DFT results

Calculations on ScSbS3 (space group P2_1/m) with HSE06 yield a theoretical band gap of 1.33 eV.
Calculations on ZnC5PO3NH6Cl2 (space group P2_1/c) with G0W0 with spin-orbit coupling yield a theoretical band gap of 6.36 eV.
Calculations on AgRh2S4 (space group Fd-3m) with HSE06 yield a theoretical band gap of 0.00 eV.
With HSE06, we obtain for Bi2Mg4O9 (space group P-3c1) a theoretical band gap of 2.85 eV.